Computed values

1. HfTaS2Se2 (space group P3m1): optB88-vdW density of states within about 0.4 eV of the Fermi energy 0.357 states/eV per atom
2. CaMg11Pd (space group C2/m): DFT (PBEsol) density of states within about 0.4 eV of the Fermi energy 0.490 states/eV per atom
3. Sn4Ge11Si (space group P3m1), neutral Ge vacancy (site 1 of 11), 48-atom cell: HSE06 hybrid DFT density of states within about 0.4 eV of the Fermi energy 0.131 states/eV per atom
4. MgAuIn (space group F-43m): OFR2 (remark: doubtful) density of states within about 0.4 eV of the Fermi energy 0.437 states/eV per atom
5. ZrIrGa2 (space group Cmcm), Sc substituting for Zr, 1 in 8: r²SCAN+SOC density of states within about 0.4 eV of the Fermi energy 0.444 states/eV per atom
6. PtNiCu2 (space group I-4m2), Co substituting for Cu (site 1 of 2), with 25% cobalt: DFT (PBEsol) (remark: doubtful: the average over energy may be far from the value at the Fermi level itself, and can even change the other way) density of states within about 0.4 eV of the Fermi energy 1.097 states/eV per atom
7. Ir2Si (space group Pnma), Sb substituting for Ir (site 1 of 2), 1 in 16: r2SCAN meta-GGA density of states within about 0.4 eV of the Fermi energy 0.447 states/eV per atom
8. LaRuGe3 (space group I4mm): HSE06 hybrid DFT density of states within about 0.4 eV of the Fermi energy 0.308 states/eV per atom
9. FeZnO3 (space group R-3), Hg substituting for Zn, 1-in-8 replacement: r2SCAN meta-GGA (remark: doubtful: the cells may differ in a second way, such as a distortion that only some of them made, so their differences needn't come from the stated change) density of states within about 0.4 eV of the Fermi energy 0.250 states/eV per atom, spin polarization P close to the Fermi level 6.35 %, maximum site-projected spin moment 3.971 μB
10. V2NiCu (space group P4/mmm), neutral vanadium antisite on the Ni site, 36-atom simulation cell: vdW-DF3-opt1 density of states within about 0.4 eV of the Fermi energy 1.103 states/eV per atom
11. ordered Mg0.25Zn0.75Rh (space group R-3m): optB88-vdW density of states within about 0.4 eV of the Fermi energy 0.830 states/eV per atom
12. Ti2Co4Al3 (space group P-3m1), neutral Ti vacancy, 36-atom simulation cell: DFT (PBEsol) density of states within about 0.4 eV of the Fermi energy 0.652 states/eV per atom, total spin moment per cell 0.000 μB, maximum site-projected spin moment 0.000 μB
13. Ca2AgCu3Sn4 (space group P-4m2), neutral Ca vacancy, 30-atom simulation cell: HISS density of states within about 0.4 eV of the Fermi energy 0.363 states/eV per atom
14. Cu2PSe4 (space group I-42m), S substituting for Se, 1 in 20: HSE06 hybrid DFT density of states within about 0.4 eV of the Fermi energy 0.565 states/eV per atom
15. Ge4Si5C3 (space group P3m1), neutral C vacancy (site 2 of 3), 36-atom simulation cell: SCAN density of states within about 0.4 eV of the Fermi energy 0.228 states/eV per atom
16. Ta2NbMoB4 (space group Amm2): DFT (PBEsol) density of states within about 0.4 eV of the Fermi energy 0.319 states/eV per atom
17. IrIn5 (space group I4/mcm): TM density of states within about 0.4 eV of the Fermi energy 0.378 states/eV per atom
18. LaZrGe (space group P4/nmm), neutral Zr vacancy, 24-atom simulation cell: HSE06 hybrid DFT density of states within about 0.4 eV of the Fermi energy 0.892 states/eV per atom
19. ZrMo2ReS8 (space group Pmm2), Fe substituting for Mo (site 2 of 2), 1-in-4 replacement: BEEF-vdW density of states within about 0.4 eV of the Fermi energy 0.386 states/eV per atom
20. MoVW2Se8 (space group P2): DFT-LDA density of states within about 0.4 eV of the Fermi energy 0.399 states/eV per atom
21. Sr4Fe4O11 (space group Cmmm), S substituting for O (site 1 of 3), 1 in 22: HSE06 hybrid DFT (remark: not the ground state) density of states within about 0.4 eV of the Fermi energy 0.001 states/eV per atom, total spin moment per cell 34 μB, maximum site-projected spin moment 4.123 μB
22. 3R-tantalum diselenide (space group R3m): r²SCAN-L density of states within about 0.4 eV of the Fermi energy 0.651 states/eV per atom
23. Sc4P3Te (space group P63/mmc): HSE06 hybrid DFT density of states within about 0.4 eV of the Fermi energy 0.208 states/eV per atom
24. MoSi3C4 (space group Fmm2): r2SCAN meta-GGA density of states within about 0.4 eV of the Fermi energy 0.133 states/eV per atom, spin polarization P close to the Fermi level 84.68 %, maximum site-projected spin moment 1.561 μB